DFT results

polar orthorhombic Pca21 phase of HfO₂ with selenium on 1.56% of the anion sites, stress-free, Hf32O63Se cell, uniform polarization reversal through the tetragonal structure
functional: r2SCAN+rVV10
remark: the tetragonal structure is no minimum here, so the path may pass by others
mean anion displacement between the two polarization states, relative to the cations: 0.603 Å
path-averaged Z* per anion: -1.94 e